1T-VSe2 (space group P-3m1), +2% uniaxial strain along [0001], other dimensions held by PBEsol+DMFT → maximum dynamically screened moment of a d shell in the paramagnetic state 0.627 μB, max. instantaneous d moment 1.930 μB, quasiparticle mass enhancement 1.618
Nb$_{2}$TiCN$_{2}$ (space group Cm, no. 8) by PBEsol+DMFT → maximum dynamically screened moment of a d shell in the paramagnetic state 0.162 μB, max. instantaneous d moment 1.627 μB, quasiparticle mass enhancement 1.145
C15 V$_{2}$Hf (space group Fd$\bar{3}$m, no. 227) by PBEsol+DMFT → maximum dynamically screened moment of a d shell in the paramagnetic state 0.512 μB, max. instantaneous d moment 1.962 μB, quasiparticle mass enhancement 1.319
CoPdAgIn (space group Pmmm), +1.5% shear strain between [001] and [010] by PBEsol+DMFT → maximum dynamically screened moment of a d shell in the paramagnetic state 1.642 μB, max. instantaneous d moment 1.859 μB, quasiparticle mass enhancement 7.551
Ir10CoNi (space group I4/mmm) by PBEsol+DMFT → maximum dynamically screened moment of a d shell in the paramagnetic state 0.864 μB, max. instantaneous d moment 1.635 μB, quasiparticle mass enhancement 1.415
Al$_{3}$Ru$_{4}$Mo (space group P4/mmm, no. 123) by PBEsol+DMFT → maximum dynamically screened moment of a d shell in the paramagnetic state 0.093 μB, max. instantaneous d moment 1.699 μB, quasiparticle mass enhancement 1.124
Ni$_{2}$Pt$_{3}$ (space group C2/m, no. 12) by PBEsol+DMFT → maximum dynamically screened moment of a d shell in the paramagnetic state 0.350 μB, max. instantaneous d moment 1.061 μB, quasiparticle mass enhancement 1.574
Al$_{3}$Mn$_{4}$Ge (space group P4/mmm, no. 123) by PBEsol+DMFT → maximum dynamically screened moment of a d shell in the paramagnetic state 2.028 μB, max. instantaneous d moment 2.607 μB